Ca3ZnO4 (P63mc) by r²SCAN → total magnetic moment per atom 0.0 μB per atom
hexagonal yttrium disilicide by r²SCAN → total magnetic moment per atom 0.0 μB per atom
monoclinic Y3Au7Ga4 (C2/m) by r²SCAN → total magnetic moment per atom 0.0 μB per atom
monoclinic Cd2Si2BiAs3 (C2) by HSE → total magnetic moment per atom 0.0 μB per atom
Nd2Pt2O7 (Fd-3m) by r²SCAN (remark: 4f moments left out) → total magnetic moment per atom 0.0 μB per atom
tetragonal LiZn2InTe4 (I-42m) by HSE06+D3 → total magnetic moment per atom 0.0 μB per atom
monoclinic ordered CuGaTe1.5Se0.5 (C2) by r²SCAN → total magnetic moment per atom 0.0 μB per atom
tetragonal Sr3SiO5 (strontium oxyorthosilicate) (I4/mcm) by r²SCAN → total magnetic moment per atom 0.0 μB per atom
hexagonal Ba3CrSe5 (P63/mcm) by r²SCAN+U → total magnetic moment per atom 0.0 μB per atom
tetragonal FeNi4 (I4/m) by r²SCAN → total magnetic moment per atom 1.2 μB per atom; vs experiment: Ni0.8Fe0.2 (alloy, Fm-3m): saturation moment per atom = 1 μB
Mg5CdS6 (C2/m) by HSE → total magnetic moment per atom 0.0 μB per atom
trigonal PdTe2 (palladium ditelluride) (P-3m1) by r²SCAN → total magnetic moment per atom 0.0 μB per atom
orthorhombic TaCoB2 (Pnma) by r²SCAN → total magnetic moment per atom 0.0 μB per atom
tetragonal YMn4Ga4Al4 (I4/mmm) by r²SCAN → total magnetic moment per atom 0.8 μB per atom
trigonal Na2PdC2 (P-3m1) by r²SCAN+rVV10 → total magnetic moment per atom 0.0 μB per atom
D019 Mg3Sn by r²SCAN → total magnetic moment per atom 0.0 μB per atom
triclinic AgCrO4 (P-1) by r²SCAN+U → total magnetic moment per atom 0.0 μB per atom
orthorhombic Al2GeO4 (Ama2) by r²SCAN → total magnetic moment per atom 0.0 μB per atom
monoclinic Ag2HgGeTeS3 (Cm) by HSE → total magnetic moment per atom 0.0 μB per atom
Ruddlesden–Popper Sr3Sn2O7 (Cmc21) by HSE → total magnetic moment per atom 0.0 μB per atom
Zr2O(PO4)2 (Cmce) by r²SCAN+rVV10 → total magnetic moment per atom 0.0 μB per atom
trigonal Ca2SBr2 (P-3m1) by HSE06+D3 → total magnetic moment per atom 0.0 μB per atom
FeSi-type OsSi (P213) by r²SCAN → total magnetic moment per atom 0.0 μB per atom
cubic Mg2Ir6B (Fm-3m) by GGA-PBEsol → total magnetic moment per atom 0.0 μB per atom